First-principles data

* clean Mo(100) + 1.3 F/nm², recoil ejection of F from the surface, F recoil perpendicular to and away from the surface, outermost site, 2 F–Mo surface bonds, cell area 0.79 nm², 0 K: PBEsol on r2SCAN geometries (remark: the same calculation in r2SCAN missed its lab check on differences between elements' cohesive energies) energy required to fully detach neutral F without re-optimisation of any atomic positions 5.80 eV
* clean W(110) + 10.6 O/nm², recoil ejection of O from the surface, O recoil perpendicular to and away from the surface, outermost site, 3 O–W surface bonds, cell area 0.85 nm², 0 K: DFT-r2SCAN (remark: this method missed its lab check on differences between elements' cohesive energies) energy required to fully detach neutral O without re-optimisation of any atomic positions 7.08 eV
* (-111) facet of monoclinic ZrO2, bare before replacement of O by 2 Cl at 3.0 nm⁻², recoil ejection of Zr from the surface, surface-normal outward recoil, Zr with 4 Zr-O / 2 Zr-Cl bonds to the surface, 2.35 Å below the topmost atom, lateral cell 1.33 nm², 0 K: r2SCAN+rVV10 on r2SCAN geometries (remark: not checked against measurements; the free atom's calculated spin isn't the real one's) energy required to fully detach neutral Zr without re-optimisation of any atomic positions 22.66 eV
* dimerized Si(100) (2×1) carrying 1.7 Cl atoms/nm² on former H sites of an adlayer of one H per dimer atom, recoil ejection of SiCl from the surface, whole SiCl group kicked along the outward surface normal, 3 Si–Si bonds to the surface, group's Si atom 1.95 Å below the topmost atom, 1.18 nm² cell, 0 K: DFT-r2SCAN (remark: this method missed its lab check on differences between elements' cohesive energies) neutral SiCl removal energy at frozen geometry 6.30 eV
* initially bare monoclinic HfO2(-111), then modified (O replaced by S: 3.1 per nm²), recoil ejection of S from the surface, kick along the outward normal to the S atom, which has 2 S-Hf bonds to the surface and is outermost, 1.31 nm² cell at 0 K: RPBE on r2SCAN geometries (remark: not checked against measurements) energy required to fully detach neutral S without re-optimisation of any atomic positions 6.50 eV
* bare AlN(10-10), recoil ejection of Al from the surface, kick along the outward normal to the Al atom, which has 4 Al-N bonds to the surface and lies 0.76 Å below the highest atom, 0.93 nm² cell at 0 K: PBEsol on r2SCAN geometries (remark: not checked against measurements) energy required to fully detach neutral Al without re-optimisation of any atomic positions 14.04 eV
* initially bare Ge(100), with buckled dimers (p(2×2)), then modified (added F: 7.8 per nm²), recoil ejection of F from the surface, kick along the outward normal to the F atom, which has 1 F-Ge bond to the surface and is outermost, 1.28 nm² cell at 0 K: r2SCAN+rVV10 on r2SCAN geometries (remark: the same calculation in r2SCAN missed its lab check on differences between elements' cohesive energies) energy required to fully detach neutral F without re-optimisation of any atomic positions 5.01 eV